Computed values

ClF$_3$ adsorption complex on clean Mo(110), coverage 0.89 per nm², reacted: split into Cl (on Mo) and 3 × F (on Mo), 3 Cl-F bonds opened
functional: r2SCAN+rVV10
nonlocal vdW term of the adsorption energy: -0.36 eV

SiH$_2$Cl$_2$ adsorption complex on clean Pt(111), coverage 0.94 per nm², reacted: split into SiCl2 (on Pt) and 2 × H (on Pt), 2 Si-H bonds opened
functional: r2SCAN+rVV10
nonlocal vdW term of the adsorption energy: -0.45 eV

NH$_2$/bixbyite-In$_2$O$_3$(111) (clean surface), adsorbed without dissociation, 0.56/nm²
functional: r2SCAN+rVV10
remark: a self-trapped state could be lower; the gap nearly closes, so it's sensitive to the cell and method; a bond of the surface opens
nonlocal vdW term of the adsorption energy: -0.17 eV
ΔZPVE upon adsorption: 0.27 eV
highest harmonic wavenumber of the adsorbate: 3471 cm-1

F$_2$ on the bare TiN(100) surface, coverage 0.86 per nm², reacted: split into 2 × F (on Ti), 1 F-F bond opened
functional: r2SCAN+rVV10
nonlocal vdW term of the adsorption energy: -0.09 eV

atomic N adsorbed on hydroxylated rutile SnO2(110), with 4.7 terminal OH and 4.7 bridging OH per nm², coverage 0.78 per nm²
functional: r2SCAN+rVV10
remark: the gap nearly closes, so it's sensitive to the cell and method; a lower structure may have been missed; at best metastable, as a reacted form is lower in r2SCAN+rVV10; a bond of the surface opens
nonlocal vdW term of the adsorption energy: -0.06 eV
ΔZPVE upon adsorption: 0.08 eV
highest harmonic wavenumber of the adsorbate: 1301 cm-1

HF adsorbed on bare wurtzite ZnO(10-10), coverage 0.75 per nm², reacted: split into F (on Zn) and H (on O), 1 F-H bond opened
functional: r2SCAN+rVV10
nonlocal vdW term of the adsorption energy: -0.08 eV

HF adsorption on fluorinated monoclinic HfO$_2$(001), bridging F coverage 7.6 nm⁻², coverage 0.95 per nm², reacted: split into F (on Hf) and H (on O), 1 F-H bond opened
functional: r2SCAN+rVV10
remark: one of several forms of this termination; the surface is metastable, as it has a lower form
nonlocal vdW term of the adsorption energy: -0.11 eV

atomic H adsorbed on AlN(0001), with NH2 on three in four of the top Al atoms and NH3 on the rest, coverage 1.00 per nm²
functional: r2SCAN+rVV10
remark: the program warned about an electronic state; a self-trapped state could be lower; the gap nearly closes, so it's sensitive to the cell and method; the slab has an unscreened polarization field
nonlocal vdW term of the adsorption energy: -0.14 eV
ΔZPVE upon adsorption: 0.33 eV
highest harmonic wavenumber of the adsorbate: 2826 cm-1

OH adsorbed on 4H-SiC(0001), with one OH on each top Si atom, coverage 1.02 per nm², intact
functional: r2SCAN+rVV10
remark: a self-trapped state could be lower; the gap nearly closes, so it's sensitive to the cell and method; an idealized termination; at best metastable, as a reacted form is lower in r2SCAN+rVV10
nonlocal vdW term of the adsorption energy: -0.09 eV
ΔZPVE upon adsorption: 0.15 eV
highest harmonic wavenumber of the adsorbate: 3882 cm-1

SiH$_2$ adsorbate on Si(111) with a complete Si–H termination layer, coverage 0.87 per nm², reacted: SiH3 (with H from the surface, on Si)
functional: r2SCAN+rVV10
nonlocal vdW term of the adsorption energy: -0.14 eV

BrF$_3$ adsorption complex on clean Cu(111), coverage 1.14 per nm², reacted: split into Br (on Cu) and 3 × F (on Cu), 3 Br-F bonds opened
functional: r2SCAN+rVV10
nonlocal vdW term of the adsorption energy: -0.39 eV

SiH$_2$I$_2$ adsorption complex on clean Ru(0001), coverage 0.99 per nm², reacted: split into Si (on Ru), 2 × H (on Ru) and 2 × I (on Ru), 2 Si-H and 2 I-Si bonds opened
functional: r2SCAN+rVV10
nonlocal vdW term of the adsorption energy: -0.86 eV

GaMe3-adsorbed clean Pd(111) slab, coverage 0.95 per nm², reacted: split into GaCH3 (on Pd) and 2 × CH3 (on Pd), 2 Ga-C bonds opened
functional: r2SCAN+rVV10
nonlocal vdW term of the adsorption energy: -0.59 eV

GaMe3 adsorbed on bare β-Si3N4(0001), coverage 0.67 per nm², reacted: split into Ga (on N) and 3 × CH3 (on Si), 3 Ga-C bonds opened
functional: r2SCAN+rVV10
remark: the surface is metastable, as it has a lower form
nonlocal vdW term of the adsorption energy: -0.57 eV

F$_2$ on the bare InP(110) surface, coverage 0.68 per nm², reacted: split into F (on P) and F (on In), 1 F-F bond opened
functional: r2SCAN+rVV10
nonlocal vdW term of the adsorption energy: -0.07 eV

SiH4 adsorbed on bare tetragonal W2N(001), of the β-Mo2N type, coverage 0.68 per nm², reacted: split into SiH (on W) and 3 × H (on W), 3 Si-H bonds opened
functional: r2SCAN+rVV10
remark: the surface is metastable, as it has a lower form
nonlocal vdW term of the adsorption energy: -0.30 eV